Simulation summary

the aqueous cleavage of the Ge-Ge bond of Ge(GeH3)3-GeH3 (a cluster model of germanium) by water (helped by H3PO4), 3 further explicit waters, etchant at 1 mol/L, direct path with no adduct | ωB97M-V/SMD//B3LYP-D4 (remark: this method missed its lab check; a structure keeps a stray imaginary mode) | electronic energy of the product complex relative to the separated reactants: 14.6 kJ/mol
aqueous cleavage of the Si-O bond of SiF3-OAl(OH)3⁻ (a cluster model of a silicate of Al) by acid hydrolysis with H3O⁺, with 3 extra explicit water molecules and 1 M etchant, via an associative route | ωB97M-V/SMD//B3LYP-D4 (remark: this method missed its lab check; includes the metal's uptake of water; the metal may hold too few waters; forms with a further bridge, which can be much lower, were left out) | electronic energy of the product complex relative to the separated reactants: -80.4 kJ/mol
H3O⁺-mediated Al–O bond hydrolysis in Al(OH)2(H2O)–OAl(OH)2(H2O) (Al2O3 cluster model) in aqueous solution, with 3 extra water molecules treated explicitly, 1 mol L⁻¹ etchant, via hydrolysis | ωB97M-V/SMD//B3LYP-D4 (remark: this method missed its lab check; includes the metal's uptake of water; the metal may hold too few waters; forms with a further bridge, which can be much lower, were left out) | electronic energy of the product complex relative to the separated reactants: -113.9 kJ/mol
H3PO4-mediated Ge–O cleavage of Ge(OH)3-OSiH3 in water (cluster model for the oxide of SiGe), with 6 extra explicit water molecules and 1 M etchant, via an associative route | ωB97M-V/SMD//B3LYP-D4 (remark: this method missed its lab check) | electronic energy of the product complex relative to the separated reactants: -47.2 kJ/mol
aqueous Al-P scission with HBr as the etching species (AlCl2(H2O)-PH2 cluster for AlP), via initial addition of the incoming ligand to the metal, 1 M etchant as a preformed complex, 3 added explicit waters | ωB97M-V/SMD//B3LYP-D4 (remark: this method missed its lab check; includes the metal's uptake of water; the metal may hold too few waters) | electronic energy of the product complex relative to the separated reactants: -118.0 kJ/mol
aqueous Hf–N bond cleavage by H2O2 (O–O bond intact) in the HfF3-NHHf(OH)3 cluster model of an oxidized hafnium nitride surface, pathway with the entering group first bound to the metal, at 1 M etchant with 3 more explicit waters | ωB97M-V/SMD//B3LYP-D4 (remark: this method missed its lab check; includes the metal's uptake of water; the metal may hold too few waters; forms with a further bridge, which can be much lower, were left out) | electronic energy of the product complex relative to the separated reactants: -330.4 kJ/mol
reaction in which HF2⁻, accompanied by NH4⁺, splits the Si–N bond of the silicon nitride model fragment Si(NH2)2(OH)-N(SiH3)2 in an aqueous medium, 3 extra explicit H2O, [preassociated etchant] = 1 M, associative mechanism | ωB97M-V/SMD//B3LYP-D4 (remark: this method missed its lab check) | electronic energy of the product complex relative to the separated reactants: -124.1 kJ/mol
breaking of the germanium–germanium bond in GeH(OH)2-GeH3 (a molecular model of germanium) by the OH⁻ anion with the N(CH3)4⁺ cation in water, 3 extra explicit H2O, [preassociated etchant] = 1 M, associative mechanism | ωB97M-V/SMD//B3LYP-D4 (remark: this method missed its lab check) | electronic energy of the product complex relative to the separated reactants: -61.7 kJ/mol